formula, symmetry, system, method, remark, result
CrCoPt₆, P4mm, under biaxial strain of +1% in the (001) plane, DFT (PBEsol), -, computed bandgap energy 0.0 eV
Ta₂VWN₄, P3m1, under biaxial strain of -1.2% in the (0001) plane, DFT (r2SCAN), -, a 2.828 Å; lattice parameter c 11.45 Å; crystal density 13.67 g/cm3; ⟨d_NN⟩ 2.149 Å; minimum first-shell distance around N 2.075 Å; longest N bond length in the first coordination shell 2.233 Å
ScPdGa, P6₃/mmc, -, WC+SOC, -, D(E) averaged from about 0.2 eV below to about 0.2 eV above E_F 0.453 states/eV per atom
Pt₅Si₃, Pbam, -, DFT (r2SCAN), -, "D(E) averaged from about 0.4 eV below to about 0.4 eV above E_F 0.289 states/eV per atom; isotropic shear modulus μ (Hill approximation) 34.35 GPa; Hill-averaged Young's modulus 97.10 GPa; Voigt-Reuss-Hill Poisson ratio ν_VRH 0.414; longitudinal wave velocity of the polycrystalline aggregate 4.004 km/s; speed of sound (shear waves, polycrystal) 1.537 km/s"
ZrNbO4, R-3m, +2% uniaxial strain along [0001], WC, -, D(E) averaged from about 0.2 eV below to about 0.2 eV above E_F 1.039 states/eV per atom
Nd₂InNO₃, I4mm, -, DFT (PBEsol), -, crystal density 7.576 g/cm3; ⟨d_NN⟩ 2.120 Å; a 3.758 Å; lattice parameter c 14.44 Å; average In-site bond length (6 nearest neighbors) 2.260 Å
epsilon-TeI₄, -, under biaxial strain of -2.4% in the (001) plane, HSE06+D3, "doubtful: the step to a band edge, which was taken from another method's bands, may not hold here", computed bandgap energy 2.4 eV
Pd₉AlSn₂, P4/mmm, -, N12, -, heat of formation -0.6 eV atom⁻¹